Simulation summary

Task: estimate the r²SCAN+rVV10 result for beta-tin selenide.
Answer: lowest zone-centre optical mode frequency -66 1/cm and max. Gamma-point phonon frequency (incl. LO/TO splitting) 195 1/cm

Task: estimate the r²SCAN+rVV10 result for SrBPO5 in P3121.
Answer: lowest zone-centre optical mode frequency 45 1/cm and max. Gamma-point phonon frequency (incl. LO/TO splitting) 1272 1/cm

Q: What does r²SCAN+rVV10 give for orthorhombic Ba₃HBr₅ in Amm2, No. 38?
A: The lowest zone-centre optical mode frequency is 37 1/cm, the max. Gamma-point phonon frequency (incl. LO/TO splitting) is 731 1/cm and the average frequency of the IR-active modes is 56 1/cm.

Task: estimate the r²SCAN+rVV10 result for TiNF in Pbcm.
Answer: lowest zone-centre optical mode frequency 115 1/cm, max. Gamma-point phonon frequency (incl. LO/TO splitting) 883 1/cm and average frequency of the IR-active modes 221 1/cm